First-principles data

[PBE0-D3(BJ)//ωB97X-D3(BJ)] gas-phase ion-pair formation e⁻ + SiH3(SMe) → SiH2(SMe)⁺ + H⁻ + e⁻ (remark: not checked against measurements): 0 K thermochemical limit for the reaction = 10.05 eV
[RPBE] diffusion of the Ni self-interstitial along the coincidence interface of Si-terminated NiSi2(111) with Si-terminated 3C-SiC(111), matched at 9:13 surface cells, rotated by 13.9°, SiC strained by 2.9% and 2.9% (remark: the same calculation in r2SCAN missed its lab check; an idealized interface; the defect's lowest form includes an antisite, and might come apart): migration energy along [-101] = 2.09 eV, migration energy along [1-21] = 2.09 eV
[scalar-relativistic LDA] Tc–Ir pair (neutral atoms, isolated), lowest state found, E(AB) − E(A) − E(B) (remark: not checked against measurements): interaction energy ΔE_int at 0.35 Å = 10970.0 eV, interaction energy ΔE_int at 0.4 Å = 7519.8 eV, interaction energy ΔE_int at 0.45 Å = 5224.9 eV, interaction energy ΔE_int at 0.5 Å = 3695.3 eV, interaction energy ΔE_int at 0.6 Å = 1991.9 eV, interaction energy ΔE_int at 0.7 Å = 1143.2 eV
[scalar-relativistic ωB97M-V] O–Rb pair (neutral atoms, isolated), lowest state found, E(AB) − E(A) − E(B) (remark: not checked against measurements): interaction energy ΔE_int at 1 Å = 43.90 eV, interaction energy ΔE_int at 1.1 Å = 25.76 eV, interaction energy ΔE_int at 1.2 Å = 15.13 eV, interaction energy ΔE_int at 1.3 Å = 8.804 eV, interaction energy ΔE_int at 1.4 Å = 4.900 eV, interaction energy ΔE_int at 1.5 Å = 2.346 eV
[DFT-r2SCAN] peroxide defect formed by hole self-trapping (charge state +2) in amorphous In-Ga-Zn-O (In:Ga:Zn = 10:1:1), averaged over sites at the valence band maximum (remark: a learned potential made the glass; not checked against measurements, and a related check on crystals missed): E_CBM - E(2+/0) = 1.03 eV, E(2+/0) - E_VBM = 0.00 eV
[DFT (LDA)] polar orthorhombic (Pca21) HfO2 with Eu on 6.25% of the cation sites and compensating vacancies on 1.56% of the O sites, cell and ions relaxed to zero stress, single Hf30Eu2O63 SQS cell, single-domain state, 1 along the long axis, 3 along P measured from the fluorite phase (remark: not checked against measurements): d33 = -2.9 pm/V, d31 = -0.9 pm/V, d32 = -2.1 pm/V, d15 = -1.4 pm/V, d24 = 7.6 pm/V, d33,f piezo coefficient of a clamped thin film (c-axis direction) = -3.96 pm/V
[r2SCAN with semicore states] In-Ga-Zn oxide (amorphous, 1:2:1 metal atomic ratio), 36 Ga atoms, sample 3, generated by quenching, no defect introduced (remark: such values missed their lab check; a learned potential made the glass): mean absolute ⁷¹Ga quadrupolar coupling constant C_Q over all sites = 18.8 MHz, mean gallium-71 quadrupolar coupling magnitude C_Q for the 24 atoms with 4 oxygen nearest neighbours = 18.7 MHz, mean gallium-71 quadrupolar coupling magnitude C_Q for the 11 atoms with 5 oxygen nearest neighbours = 19.1 MHz
[transition-state theory on rev-vdW-DF2//r2SCAN+rVV10] bare Ru(0001), HfCl4 adsorbed on a full inhibitor layer of benzaldehyde (bound by benzaldehyde → C7H5O* + ½ H2; 2.5 per nm²), less one molecule per cell,, 1.57 nm² cell (remark: not checked against measurements; with estimated vibrations): activation energy for molecular desorption from the Arrhenius equation at 250 °C = 1.22 eV, log10(k_des/s⁻¹) for molecular desorption at 150 °C = 3.0, log10(k_des/s⁻¹) for molecular desorption at 250 °C = 5.8, log10(k_des/s⁻¹) for molecular desorption at 350 °C = 7.7
[DFT-r2SCAN] Si dangling bond back-bonded to three Si atoms near the HfSiO4/Si(001) interface, 0.5 Å into the Si from interface 2, the lower (001) face of Si against HfSiO4, total charge +1, reaction: Si-H + H on an anion → bare Si + H2 (remark: one path at one site in one model; the H2 is bound to the site; the end is hardly a minimum; the reactants have a lower arrangement; only H's modes are counted, with one too many at the saddle; the same calculation in HSE06 missed its lab check): ZPE correction to Ea,fwd with ordinary hydrogen (protium) = -0.137 eV, ZPE(TS) − ZPE(initial state), D isotope = -0.097 eV, ZPE correction to the reverse activation energy (H) = 0.003 eV, zero-point correction to the reverse barrier with deuterium = 0.002 eV, ΔZPE of reaction for H = -0.140 eV, ΔE_ZPE (reaction, D) = -0.099 eV
[rev-vdW-DF2 on r2SCAN+rVV10 geometries] a-SiO2, reaction Si-O + H2S → Si-SH + H-O of one molecule with one Si-O bond, one bond chosen as representative, 1.62 Å long, coordination 4 O at the attacked Si and 2 Si at the leaving O, angle at that O 128° (remark: the same calculation in r2SCAN+rVV10 missed its lab check on reaction energies; a learned potential made the glass): ΔEr with respect to the isolated gas molecule and the empty glass host (exothermic if < 0) = 1.34 eV
[r2SCAN+rVV10] β-Si3N4(0001) with 6.0 OH/nm² and 6.0 NH/nm², Mo(C6H6)2 adsorbed, simulation cell cross-section 1.50 nm² (remark: not checked against measurements; a structure isn't fully relaxed; the slab has a lower form): non-dissociative adsorption energy (negative if bound) = -0.71 eV
[CCSD(T)//ωB97X-D3(BJ)] the gas-phase dissociative ionization e⁻ + BeH2 → BeH + H⁺ + 2 e⁻ (remark: not checked against measurements): 0 K thermochemical limit for the reaction = 17.59 eV
[DFT-r2SCAN] InGaZnO4 (space group P2/m), Al on Ga's site next to Al on Ga's site, Ga and Zn ordered in rows, charge 0 (remark: such values missed their lab check): ΔEB(O 1s) w.r.t. perfect bulk (initial-state approx., 1 atom, 0.8 Å from defect center) = -0.45 eV, mean initial-state O 1s binding energy shift of 2 atoms at 2.4 Å from the defect centre, relative to the pristine crystal = -0.28 eV, mean initial-state O 1s binding energy shift of 2 atoms at 2.5 Å from the defect centre, relative to the pristine crystal = -0.23 eV, mean initial-state O 1s binding energy shift of 2 atoms at 2.6 Å from the defect centre, relative to the pristine crystal = 0.04 eV, mean initial-state O 1s binding energy shift of 2 atoms at 3.3 Å from the defect centre, relative to the pristine crystal = -0.23 eV, ΔEB(O 1s) w.r.t. perfect bulk (initial-state approx., 1 atom, 3.5 Å from defect center) = 0.09 eV
[rev-vdW-DF2] the reaction CH3C(O)CHCHCHCH* → CH2C(O)CHCHCHCH* + H* on Rh(111): transition-state C–H bond length for the bond being broken = 1.41 angstrom, ν‡ (magnitude of the imaginary frequency, fixed slab) = 699 cm⁻¹, Q_ads^TS (Bader, net) = -0.60 e, ZPE correction to the forward barrier = -0.16 eV
[ωB97M-V/SMD//B3LYP-D4] the fourth transition state in the aqueous cleavage of the Si-O bond of Si(OH)2-O in the ring Si(OH)2O(SiH2O)4 (a cluster model of SiO2) by HF with H3O⁺, 3 further explicit waters, etchant at 1 mol/L, its parts already together, associative path; at this point: Si-O breaks: Si-O WBO (bond to leaving group) = 0.23, IAO charge on the central Si atom = 1.95 e, IAO charge on the leaving O = -0.87 e
[HSE06 ΔSCF on r2SCAN+rVV10 geometries] bare monoclinic HfO2(-111), surface Hf atom (bonded to 6 O, and to S of the adsorbate; 1.3 Å below the adsorbate-free surface's top heavy atom) beside reacted EtSH (split into C2H5S (on Hf) and H (on O)), coverage 0.76 per nm² (remark: its lab check passed, but had no case like this; other products may be lower; less sure for a transition metal in a compound): Hf 4f7/2 BE shift from the substrate signal = -0.18 eV
[DFT-r2SCAN] Al (space group Fm-3m, cubic), complex of substitutional Ti_Al with off-centre S_Al, separated by 2.47 Å, their lattice sites by 2.82 Å, 2 host atoms adjacent to both, 3 Al around S, 108-site supercell (remark: this method missed its lab check on indium's pairs in Cu and Ag; may include binding to the vacancy beside S; the interaction reaches far, so further shells and periodic images may matter): Eb (positive if bound) = 0.241 eV
[rev-vdW-DF2] reaction CoCp(CO)2(g) + 2 Al(C2H5)3(g) → CoAl(s) + Al(C2H5)2Cp(g) + 2 C2H4(g) + 2 C2H6(g) + 2 CO(g) (remark: this method missed its lab check, putting depositions too far uphill): reaction energy (electronic) = 0.49 eV, ΔG at 200 °C with each gas at 1 bar = -2.09 eV, ΔG at 300 °C with each gas at 1 bar = -2.59 eV, ΔG at 400 °C with each gas at 1 bar = -3.08 eV
[DFT-r2SCAN] CaF2 (space group Fm-3m, cubic), native fluorine interstitial (F_{i}), charge state -1 (remark: such values missed their lab check, which had only other elements): ΔEB(F 1s) w.r.t. perfect bulk (initial-state approx., 1 atom, 0.0 Å from defect center) = -2.09 eV, mean initial-state F 1s binding energy shift of 8 atoms at 2.5 Å from the defect centre, relative to the pristine crystal = -0.56 eV, mean initial-state Ca 2p binding energy shift of 6 atoms at 2.6 Å from the defect centre, relative to the pristine crystal = -0.38 eV, ΔEB(F 1s) w.r.t. perfect bulk (initial-state approx., 1 atom, 4.5 Å from defect center) = -0.53 eV
[ωB97M-V//ωB97X-D3(BJ)] gas-phase dissociative ionization e⁻ + TiCl(OMe)3 → Ti(OMe)3 + Cl⁺ + 2 e⁻ (remark: not checked against measurements): 0 K thermochemical limit for the reaction = 17.14 eV
[r2SCAN+rVV10] initially unpassivated copper (111) surface with oxygen adsorbed to an areal density of 18.2 atoms/nm², 0.66 nm^2 surface supercell (remark: a rebuilt layer, which a real surface needn't reach; from a provisional projection; r2SCAN+rVV10's magnetism here may be an artefact): average per-bond O–Cu ICOHP of introduced oxygen (coordinated by 4 Cu, at least one exceeding its height by more than 0.6 Å) = -2.32 eV, mean ICOBI bond order of O–Cu bonds for an added O atom bound to 4 Cu with at least one of them over 0.6 Å higher than itself = 0.29
[DFT-HSE06] single O atom adsorbed on a free-standing buckled antimonene monolayer: stable charge state at midgap Fermi level = 0.00 e, exclusively stable charge state = 0.00 e
[LAK ΔSCF on r2SCAN geometries] amorphous In-Ga-Zn oxide (In:Ga:Zn = 2:3:1), In atom (neighbours O at 2.07, 2.09, 2.18 and 2.27 Å; H at 1.79 Å; nearest metal Ga at 3.04 Å; 1.79 Å from the defect) at interstitial H (charge -1; as H on metal; nearest metals In at 1.8 Å, In at 2.1 Å, Ga at 2.9 Å, In at 3.0 Å and Ga at 3.4 Å) (remark: not checked against measurements; a learned potential made the glass; usually not the lowest form at this charge; without the cell's charged background, about 0.2 eV higher per unit of positive charge): EB(In 3d) − ⟨EB(In 3d, defect-free film)⟩ = -0.46 eV
[ωB97M-V//ωB97X-D3(BJ)] gaseous Ru(CO)3(N2), name: tricarbonyl(dinitrogen)ruthenium (remark: not checked against measurements; unsure, as CCSD(T) disagrees): adiabatic ionization energy = 7.01 eV
[scalar-relativistic LDA] V–Cr pair (neutral atoms, isolated), lowest state found, head-on (180° c.m. scattering), c.m. energies (remark: not checked against measurements): minimum interatomic separation R_min in a collision at 1000 eV = 0.503 angstrom, minimum interatomic separation R_min in a collision at 3000 eV = 0.3373 angstrom
[DFT-HSE06] Si DB backed by three O atoms near the Si(001)/SiO2 interface, 3.1 Å into the amorphous SiO2 from interface 1, total charge 0, reaction: Si• + H2 → Si-H + H (remark: one path at one site in one model; this method missed its lab check): activation energy of the forward reaction = 0.46 eV
[ωB97M-V//ωB97X-D3(BJ)] the gas-phase dissociation SiS2⁺ → SiS⁺ + S (remark: not checked against measurements): dissociation energy at 0 K = 3.33 eV
[ωB97X-D3(BJ)] gaseous InMe3(PH3)⁺, doublet, cation of: trimethyl(phosphine)indium: Hirshfeld charge of the indium atom = 0.60 e, least positive partial charge on a single methyl ligand from Hirshfeld population analysis = -0.07 e, highest signed partial charge on one Me ligand (Hirshfeld partitioning) = 0.20 e, phosphine ligand charge (Hirshfeld) = 0.35 e, Hirshfeld ρs(In) = 0.12, minimum Hirshfeld spin population on a single methyl ligand = 0.04
[PBEsol on rescaled r2SCAN geometries] WSi2 (space group I4/mmm, tetragonal), freestanding nanowire (growth direction [100], diameter 1.06 nm), 21 atoms/cell, cell formula W7Si14, 300 K, I ∥ wire axis (remark: not checked against measurements; functionals differ widely on its moments; its moments gain little, and may vanish with more k-points): ballistic conductance = 4.16 G₀, Sharvin conductance per unit cross section GSh/A = 0.369 ×10¹⁵ S/m², per-area ballistic conductance ratio (G/A)/(G/A)_bulk = 2.71, relative conductivity σ/σ_bulk (constant-τ approximation, same τ for both) = 0.887
[HSE06 on r2SCAN geometries] In-Ga-Zn oxide (amorphous, 5:1:6 metal atomic ratio), In atom (bonded to 4 O and 1 H; to 4 O without the defect; 2.03 Å from the defect) at an O vacancy holding one H (charge -1; as H on metal; the missing O was bonded to 2 In and 2 Zn; nearest metals Zn at 1.9 Å, In at 2.1 Å, In at 2.1 Å, Zn at 2.5 Å and In at 3.2 Å) (remark: such values missed their lab check, which had only other elements; a learned potential made the glass; it may ionize in a larger cell; metals trap two of the electrons, and in HSE06 such forms are almost never as stable as charge +1): quadrupole coupling constant C_Q of ¹¹⁵In = 233 MHz
[r2SCAN+rVV10] one K atom on free-standing monolayer h-BN with a single B vacancy, where it lands (remark: this method missed its lab check): normal distance to the central plane of the 2D layer = 2.33 angstrom
[DD-RSH-CAM] rutile SnO2 (space group P42/mnm, tetragonal), substitutional calcium on the tin site (Ca_{Sn}) (remark: the carriers may be the host's own; a charge may not be stable; the host's gap may be too wide): E(+/0) - E_VBM = 1.10 eV, E_CBM - E(+/0) = 3.04 eV